Computed values

surface-fluorinated monoclinic HfO2(-111) (F areal density 18.3 nm⁻²), one impact of a neutral 25 eV F atom, incident along the normal, on a line that passes 1.14 Å from F 1.0 Å above the top and 1.30 Å from Hf 0.5 Å below the top, slab at 0 K by r2SCAN molecular dynamics (remark: not checked against measurements; one trajectory, not a mean) → relaxed depth of the F that stays (below the host's highest atom, negative above it) 1.8 Å, number of the slab's bonds left broken (between the atoms that remain, after relaxing) 4, number of new bonds in the slab (between the atoms that remain, after relaxing) 2
pristine Si(100) in the p(2×2) asymmetric-dimer structure, one impact of a neutral 5 eV F atom, incident along the normal, on a line that passes 1.79 Å from Si at the top and 0.84 Å from Si 1.4 Å below the top, slab at 0 K by r2SCAN molecular dynamics (remark: not checked against measurements; one trajectory, not a mean) → relaxed depth of the F that stays (below the host's highest atom, negative above it) 2.5 Å, number of the slab's bonds left broken (between the atoms that remain, after relaxing) 1, number of new bonds in the slab (between the atoms that remain, after relaxing) 2